First-principles data

Ru (No. 194), Al on one Ru site paired with F displaced from the center of a second, vacant Ru site, 96-atom host supercell by RPBE on rescaled r2SCAN geometries (remark: not checked against measurements; may include binding to the vacancy beside F; the interaction reaches far, so further shells and periodic images may matter; only an order of magnitude, with no vibrational entropy) → log₁₀ K_pair at 100 °C (dilute-limit equilibrium ratio of pair concentration to the product of isolated-solute concentrations, all per host atom) 10.4, log₁₀ K_pair at 400 °C (dilute-limit equilibrium ratio of pair concentration to the product of isolated-solute concentrations, all per host atom) 6.1